r²SCAN on HSE06 geometries run on monoclinic HfO2 (space group P2_1/c, monoclinic), Sn_Hf-Li_i, charge 0, spin 1/2, about C1 symmetry, nucleus: O with 1 Li at 2.07 Å, 3 Hf at 2.17 to 2.20 Å and 1 Sn at 2.45 Å, 2.45 Å from the atom with the most spin (remark: this charge is never the stable one) finished: quadrupole coupling eQVzz/h of ¹⁷O = 0.64 MHz, net spin on the atom (in its Voronoi cell) = 0.087 electrons